CuZnGaSe3 [Cc] | BEEF-vdW (remark: doubtful: it includes the strain energy of another functional's geometry) | E_rel (reference: Cm ordering, 71% unlike pairs) -1.377 meV/atom
CuGeP3Si [Cm], ordered Cm structure with 57% unlike-atom pairs | hybrid DFT (HSE06) (remark: doubtful: it includes the strain energy of another functional's geometry) | E_rel (reference: Cm ordering, 71% unlike pairs) 57.77 meV/atom
MgAgAlSe3 [Cm], Cm order with 57% unlike pairs | rev-vdW-DF2 (remark: doubtful: it includes the strain energy of another functional's geometry) | E_rel (reference: Cm ordering, 71% unlike pairs) 60.45 meV/atom
BeCuGaSe3 [Cc] | hybrid DFT (HSE06) | E_rel (reference: Cm ordering, 71% unlike pairs) -0.453 meV/atom